First-principles data

4H-SiC (P6<sub>3</sub>mc, hexagonal), Au-for-Si substitution, 4H polytype, charge -1, spin 1, on the hexagonal site of Si, about Cs symmetry, nucleus: C with 3 Si at 1.83 to 1.84 Å and 1 Au at 2.14 Å, 2.14 Å from the atom with the most spin, mean of 2 alike by r2SCAN on HSE06 geometries (remark: the ground state is unsure; in a test radical the isotropic part was over 25% off the all-electron value) => isotropic ¹³C hyperfine coupling constant 30.0 MHz, b(¹³C) (where A∥ = a + 2b) 15.2 MHz
C (Fd-3m, cubic), complex of a substitutional Mg dopant and a substitutional O dopant, charge +2, spin 1, about C3v symmetry, nucleus: C with 4 C at 1.49 to 1.55 Å, 1.49 Å from the atom with the most spin, mean of 6 alike by PBEsol on HSE06 geometries => isotropic ¹³C hyperfine coupling constant -4.63 MHz, b(¹³C) (where A∥ = a + 2b) 1.49 MHz, site spin magnetisation (Voronoi-cell integration) 0.019 electrons